{"formula": "amorphous Al2O3 with 7.2 OH per nm²", "case": "adsorbed product of the step O-H* + InMe3 → O-InMe2* + CH4, coverage 0.90 per nm²", "xc": "r2SCAN on r2SCAN+rVV10 geometries", "remark": "one small patch, and a learned potential made the glass; the surface is metastable, as it has a lower form; the product may have lower forms", "change in vacuum level on adsorption (after minus before) [eV]": -0.45}
{"formula": "clean hexagonal La2O3(0001)", "case": "reacted HBr (split into Br (on La) and H (on O)), adsorption density 0.83 nm⁻²", "xc": "r2SCAN on r2SCAN+rVV10 geometries", "remark": "other products may be lower", "change in vacuum level on adsorption (after minus before) [eV]": 0.55}
{"formula": "(0001) face of beta-Si3N4 bearing 6.0 NH2 and 6.0 NH species per square nanometre", "case": "adsorbed product of the step N-Si(SiCl3)Cl2* + N2H4 → N-Si(SiCl3)Cl(NHNH2)* + HCl (earlier: Si2Cl6 binds at N-H and loses Cl as HCl; SiCl3 = trichlorosilyl), adsorption density 0.67 nm⁻²", "xc": "r2SCAN on r2SCAN+rVV10 geometries", "remark": "the product may have lower forms", "change in vacuum level on adsorption (after minus before) [eV]": 0.51}